First-principles data

Calculations on Na1 S2 Ta1 (P6$_3$/mmc) with r2SCAN yield a shear modulus μ of 57 GPa and a modulus of elasticity in tension of 141 GPa. With r2SCAN, we obtain for LaTiNbO6 (P312) a shear modulus μ of 56 GPa and a modulus of elasticity in tension of 148 GPa. Calculations on In7 La1 (P4/mmm) with r2SCAN yield a shear modulus μ of 5 GPa and a modulus of elasticity in tension of 15 GPa. Calculations on LiCrSi2O6 (C2/c) with r2SCAN yield a shear modulus μ of 78 GPa and a modulus of elasticity in tension of 197 GPa.